Calculated properties

hybrid DFT (HSE06) gives Na<sub>2</sub>ZnSi<sub>3</sub>O<sub>8</sub> in P2<sub>1</sub>, No. 4 a formation energy of -2.55 eV per atom. r²SCAN+rVV10 predicts that Y<sub>4</sub>As<sub>3</sub>S in I4/mmm, No. 139 has a formation energy of -1.99 eV per atom. hybrid DFT (HSE06) predicts that Li<sub>3</sub>Zn<sub>3</sub>Ti<sub>6</sub>O<sub>16</sub> in P2<sub>1</sub>, No. 4 has a formation energy of -2.72 eV per atom. r²SCAN+rVV10 gives MgIn<sub>2</sub>GeN<sub>4</sub> in I-42m, No. 121 a formation energy of -0.43 eV per atom. r²SCAN+rVV10 predicts that Cu<sub>2</sub>FeI<sub>4</sub> in I-42m, No. 121 has a formation energy of -0.23 eV per atom. rev-vdW-DF2 predicts that GeAsSe in C2/m, No. 12 has a formation energy of -0.10 eV per atom. DFT (r2SCAN) gives δ-strontium metasilicate a formation energy of -3.25 eV per atom. As measured, SrSiO3 (C2/c) has a formation enthalpy of -1633.9 kJ/mol (298 K). r²SCAN+rVV10 predicts that Cu<sub>2</sub>InAlSe<sub>2</sub>S<sub>2</sub> in P1, No. 1 has a formation energy of -0.72 eV per atom. r²SCAN+rVV10 predicts that Ti5Se8 in C2/m has a formation energy of -1.37 eV per atom. DFT (r2SCAN) gives BaCuP in P6<sub>3</sub>/mmc, No. 194 a formation energy of -0.89 eV per atom. DFT (r2SCAN) gives thorium orthogermanate in I4<sub>1</sub>/amd, No. 141 a formation energy of -3.02 eV per atom. r²SCAN+U predicts that MnBO<sub>3</sub> in C2/c, No. 15 has a formation energy of -2.35 eV per atom. DFT-PBEsol gives ZnAlSbTe in Pca21 a formation energy of -0.25 eV per atom. DFT (r2SCAN) gives Y4TiN4 in I4/m a formation energy of -1.63 eV per atom. r²SCAN+rVV10 gives La<sub>4</sub>Si<sub>2</sub>I<sub>3</sub> in P-3m1, No. 164 a formation energy of -1.30 eV per atom. DFT (r2SCAN) gives Lu11Ge10 in I4/mmm a formation energy of -0.88 eV per atom. DFT (r2SCAN) gives Na2HfTe3 in C2/m a formation energy of -1.11 eV per atom. DFT (r2SCAN) predicts that Ba<sub>6</sub>Ga<sub>3</sub>O in Cmc2<sub>1</sub>, No. 36 has a formation energy of -0.78 eV per atom. r²SCAN+rVV10 predicts that HoMgFe<sub>2</sub>Co<sub>2</sub> in Imm2, No. 44 has a formation energy of -0.06 eV per atom. r²SCAN+rVV10 gives Cd<sub>3</sub>BeS<sub>4</sub> in I-42m, No. 121 a formation energy of -0.88 eV per atom. DFT (r2SCAN) predicts that CsCuMgS<sub>2</sub> in Cmme, No. 67 has a formation energy of -1.22 eV per atom. r²SCAN+U gives Mg<sub>6</sub>VO<sub>8</sub> in I4/mmm, No. 139 a formation energy of -2.92 eV per atom. DFT (r2SCAN) gives Tc<sub>7</sub>Ni<sub>9</sub> in I4/mmm, No. 139 a formation energy of 0.06 eV per atom. r²SCAN+rVV10 predicts that Ta<sub>2</sub>Se in P4/nmm, No. 129 has a formation energy of -0.54 eV per atom.